Task: estimate the r2SCAN+rVV10 result for the reaction Hf(NMe2)4 → C8H23HfN4* + H* (by C-H scission; Hf(NMe2)4 = tetrakis(dimethylamido)hafnium) on clean ruthenium (10-10) surface (supercell area of 0.92 nm²) (remark: crowded by its periodic images; its electronic state is in doubt; r2SCAN+rVV10's magnetism here may be an artefact).
Answer: Bader charge of the reacting Ru atom at the transition state 0.06 e, Bader charge of the reacting C atom at the transition state 0.21 e and Bader charge of the reacting H atom at the transition state -0.04 e